| formula | system | functional | remark | result |
|---|---|---|---|---|
| clean iridium (111) surface | ordered monolayer of the carboxylic acid C13H10O2 (R-COOH → RCOO* + ½ H2, R = biphenyl-4-yl), 5.24 molecules/nm², 2 per cell | rev-vdW-DF2 | this kind of calculation missed its lab check; such changes were mostly too negative | change in work function on coating -2.51 eV |
| bare wurtzite ZnO(10-10) | ordered monolayer of the carboxylic acid C8H8O2 (R-COOH → RCOO* + H*, R = benzyl, H* on a surface anion), 2.98 molecules/nm², 1 per cell | optB88-vdW on rev-vdW-DF2 geometries | this kind of calculation missed its lab check; such changes were mostly too negative | change in work function on coating (the step in the vacuum level, with no band bending) -0.83 eV |
| adsorbate-free AlN(10-10) | ordered monolayer of the carboxylic acid C13H10O2 (R-COOH → RCOO* + H*, R = biphenyl-4-yl, H* on a surface anion), 3.24 molecules/nm², 1 per cell | r²SCAN+rVV10 on rev-vdW-DF2 geometries | this kind of calculation missed its lab check; such changes were mostly too negative | change in work function on coating (the step in the vacuum level, with no band bending) -1.84 eV |
| clean gold (111) surface | ordered monolayer of the carboxylic acid C13H10O2 (R-COOH → RCOO* + ½ H2, R = biphenyl-4-yl), 4.58 molecules/nm², 2 per cell | rev-vdW-DF2 | this kind of calculation missed its lab check; such changes were mostly too negative; without the herringbone reconstruction | change in work function on coating -1.17 eV |
| bare rutile TiO2(110) | ordered monolayer of the phosphonic acid C11H25O3P (R-PO(OH)2 → RPO3H* + H*, R = undecyl, H* on a surface anion), 5.23 molecules per nm², 2 per cell | rev-vdW-DF2 | this kind of calculation missed its lab check; sensitive to the slab's thickness; such changes were mostly too negative; not every molecule is bonded to the surface; protons moved, so the layer isn't quite the equation's product | change in work function on coating (the step in the vacuum level, with no band bending) -1.55 eV |
| bare monoclinic ZrO2(001) substrate | ordered monolayer of the thiol C6H6S (R-SH → RS* + H*, R = phenyl, H* on a surface anion), 2.48 molecules/nm², 2 per cell | optB88-vdW on rev-vdW-DF2 geometries | this kind of calculation missed its lab check; such changes were mostly too negative; the surface may rebuild to a lower form | change in work function on coating (the step in the vacuum level, with no band bending) -0.74 eV |
| hydroxylated α-Al2O3(1-102) with 4.1 terminal and 4.1 bridging OH per nm² | ordered monolayer of the aminosilane C22H49NSi (O-H* + R-SiMe2(NMe2) → O-SiMe2R* + HNMe2, R = octadecyl), 2.05 molecules/nm², 1 per cell | BEEF-vdW on rev-vdW-DF2 geometries | this kind of calculation missed its lab check; such changes were mostly too negative | change in work function on coating (the step in the vacuum level, with no band bending) 0.08 eV |
| bare hexagonal La2O3(0001) | ordered monolayer of the phosphonic acid C8H19O3P (R-PO(OH)2 → RPO3H* + H*, R = octyl, H* on a surface anion), 2.99 molecules per nm², 2 per cell | optB88-vdW on rev-vdW-DF2 geometries | this kind of calculation missed its lab check; such changes were mostly too negative; protons moved, so the layer isn't quite the equation's product; includes a rearrangement of the surface | change in work function on coating (the step in the vacuum level, with no band bending) -0.43 eV |